Calculated properties

TiAu<sub>4</sub> [No. 87], +1.5% uniaxial strain along [100] | TPSS | theoretical energy band gap: 0.00 eV
Ni<sub>3</sub>N<sub>2</sub> [No. 167], on the lattice of Cr3N2 | hybrid DFT (HSE06) | theoretical energy band gap: 0.00 eV
HfNbPtS<sub>6</sub> [No. 156], +2% uniaxial strain along [11-20] | HSE06+D3(BJ) | theoretical energy band gap: 0.00 eV
FePt6Pd [Pmm2] | optB88-vdW | theoretical energy band gap: 0.00 eV
Rb<sub>4</sub>IrS<sub>4</sub> [No. 12] | DFT-PBEsol (remark: not the ground state) | theoretical energy band gap: 0.00 eV
MgNiC<sub>2</sub> [No. 129] | DFT-PBEsol | theoretical energy band gap: 0.00 eV
U<sub>2</sub>N<sub>2</sub>Te [No. 139], +5.4% shear strain between [100] and [001] | BEEF-vdW | theoretical energy band gap: 0.00 eV
BiSb<sub>3</sub>P<sub>4</sub>S<sub>4</sub> [No. 1] | rVV10 | theoretical energy band gap: 0.71 eV